According to r²SCAN, the recoil ejection of OH from the surface of hydroxylated α-Al2O3(0001), with 5.1 terminal OH and 5.1 bridging OH per nm² (center-of-mass impulse on OH along the outward normal, with its O atom 0.61 Å below the highest atom and 1 O-Al bond to the substrate, cell area 1.37 nm², T = 0 K) has a r(O–Al) of the bond to the substrate prior to the kick of 1.70 Å, an intragroup O-H bond length before the kick of 0.96 Å, a sum of Bader charges over the group's atoms prior to recoil of -0.82 e, a Bader charge on the kicked O atom before the kick of -1.45 e and an average Bader charge on the bonded Al neighbours prior to recoil of 2.47 e.